With TASK, we obtain for BeCd₅Te₆ (P3m1) ((112̄0) biaxial strain, ε = +2.4%) a hole mass (harmonic mean over directions) of 0.373 m_e.
Calculations on BaPbTe₂ (P4/mmm) with DFT (PBEsol) yield a formation energy of -1.03 eV/atom.
Calculations on CaSnSb₂O₈ (C2/m) with vdW-DF-cx (remark: doubtful: the gap is so narrow that the bands may be inverted) yield an electron effective mass of 0.19 m_e.
With HSE06 hybrid DFT, we obtain for Ca₂NbO₄ (I4/mmm) a volume of 13.4 Å³/atom.